Calculated properties

Calculations on ScNiAl2 (space group P4/mmm) with DFT (r2SCAN) yield a heat of formation of -0.55 eV/atom.
With DFT (r2SCAN), we obtain for the (103) intermetallic LaRu$_{2}$Sn$_{2}$ surface (space group P4/nmm, No. 129) a work function φ of 4.07 eV.
With G₀W₀@r²SCAN (with r²SCAN's spin-orbit coupling added), we obtain for BiMgCdAlTe$_{2}$ (space group R3m, No. 160) a smallest direct bandgap in single-shot GW (G₀W₀) with spin–orbit effects of 0.62 eV and a theoretical E$_{g}$,dir − E$_{g}$ (G0W0+SOC) of 0.00 eV.
Calculations on MgGa(CN2)2(OH) (space group P1) with r²SCANh (remark: without LO-TO splitting) yield a maximum zone-center phonon frequency (no LO-TO splitting) of 3778 cm⁻¹.
Calculations on In$_{2}$Al$_{2}$SnTe$_{4}$ (indium aluminum tin telluride) (space group C2, No. 5) (temperature: 300) with Boltzmann equation in r²SCAN+rVV10 yield an average lattice thermal conductivity at 300 K from the Boltzmann transport equation with r2SCAN of 3.70 W/m-K, a lowest directional κ$_{L}$ at 300 K (r2SCAN, phonon BTE) of 3.19 W/m-K, a lattice thermal conductivity anisotropy ratio κ$_{max}$/κ$_{min}$ at 300 K (BTE, r2SCAN) of 1.35, a mean relative phonon linewidth at 300 K (BTE, r2SCAN) of 1.00 % and a wave-like tunneling fraction of the lattice thermal conductivity at 300 K from the Boltzmann transport equation with r2SCAN of 1.00 %.
Calculations on NiPd$_{3}$O$_{4}$ (nickel palladium oxide) (space group Pmna, No. 53) with r²SCAN+U yield a heat of formation of -0.76 eV/atom.
Calculations on CdIn2S4 (space group Fd-3m) with Meep, on r²SCAN with the gap of HSE06 yield an efficiency η of a metalens zone (λ = 633 nm) of 67 %.
Calculations on the (0001) Be$_{7}$SiN$_{6}$ surface (space group R$\bar{3}$m, No. 166) with DFT (r2SCAN) yield a specific surface energy of 0.92 J/m².
With DFT (r2SCAN), we obtain for LaGd$_{4}$Y$_{3}$O$_{8}$Te$_{2}$F$_{4}$ (space group P4mm, No. 99) a density ρ of 6.79 g cm⁻³ and an energy above the convex hull of competing phases of 21 meV atom⁻¹.
With r²SCAN+rVV10, we obtain for the (10$\bar{1}$1) NaLaCd$_{2}$Te$_{2}$S$_{2}$ surface (space group R$\bar{3}$m, No. 166) (remark: perhaps lowered by a distortion) a specific surface energy of 0.50 J/m².
With DFT (r2SCAN), we obtain for TaNb3C4 (space group Pm-3m) a theoretical VBM–CBM gap of 0.00 eV.
With G₀W₀@r²SCAN, we obtain for Sc(C$_{2}$H$_{3}$O$_{3}$N$_{2}$)(OH)F (space group P2$_{1}$, No. 4) (start: r²SCAN) a min. E$_{g}$^dir (G0W0, r2SCAN start) of 8.10 eV and a ΔE$_{g}$ (direct minus fundamental, G0W0 from r²SCAN) of 0.00 eV.
With r²SCAN, with independent particles, we obtain for InSn$_{3}$Sb (indium tin antimonide) (space group Imm2, No. 44) a k (film, λ = 365 nm) of 2.97 and a film refractive index at 365 nm of 3.68.
Calculations on Nb$_{2}$FeCo$_{3}$Sb$_{3}$ (niobium iron cobalt antimonide) (space group Imm2, No. 44) with DFT (r2SCAN) yield a heat of formation of -0.23 eV/atom.
Calculations on intermetallic Ni$_{2}$HgIn (space group Fm$\bar{3}$m, No. 225) with DFT (PBEsol) yield a density ρ of 12.15 g cm⁻³, an energy above the convex hull of competing phases of 98 meV atom⁻¹ and a density of states at the Fermi level of 0.53 per eV per atom.
With DFT (r2SCAN), we obtain for intermetallic TiW$_{3}$ (space group Immm, No. 71) a modulus of rigidity (G) of 94 GPa and a Young modulus of 252 GPa.